B3LYP run on CuBaSeF (P4/nmm) finished: E_f = -2.29 eV per atom
r2SCAN run on wakefieldite (yttrium vanadate) finished: highest zone-center phonon frequency with LO-TO splitting = 968 cm^-1